First-principles data

- MoOF* → MoF* + O* on Mo(110) precovered with 8.9 C/nm², 1.12 nm² cell: r2SCAN+rVV10//rev-vdW-DF2 (remark: the same calculation in rev-vdW-DF2 missed its lab check on clean surfaces' barriers; the surface itself rearranges; the layer rearranges into a higher form than its reference, and a lower one may exist; an adsorbed state may be short-lived; the layer has a lower arrangement that the search missed; may include a further rebuilding of the surface) activation barrier from the adsorbed reactant 0.29 eV
- C2H4* → CH2CH* + H* on Ru(10-11): optB88-vdW//rev-vdW-DF2 (remark: the same calculation in rev-vdW-DF2 missed its lab check) activation barrier from the adsorbed reactant 0.41 eV, energy of the transition state relative to the gas-phase reactant -1.10 eV
- reaction Ir(acac)(CO)2* → Ir(acac)(CO)* + CO* on Ir(111) precovered with 1.2 acac per nm², 1.61 nm² cell, acac: acetylacetonate: r2SCAN+rVV10//rev-vdW-DF2 (remark: the same calculation in rev-vdW-DF2 missed its lab check on clean surfaces' barriers) activation barrier from the adsorbed reactant 0.54 eV, energy of the transition state relative to the gas-phase reactant -2.78 eV, energy of the transition state less that on the clean surface, both relative to the gas 0.43 eV
- the reaction CH2CO* → CH2* + CO* on Rh(211): r2SCAN+rVV10//rev-vdW-DF2 (remark: the same calculation in rev-vdW-DF2 missed its lab check; the slab's lower magnetic state isn't used) activation barrier from the adsorbed reactant 0.47 eV, energy of the transition state relative to the gas-phase reactant -2.00 eV
- NH2CH2CH2NH* → NH2CH2CH2N* + H* on Al/Ni-terminated NiAl(110): optB88-vdW//rev-vdW-DF2 (remark: the same calculation in rev-vdW-DF2 missed its lab check) activation barrier from the adsorbed reactant 1.00 eV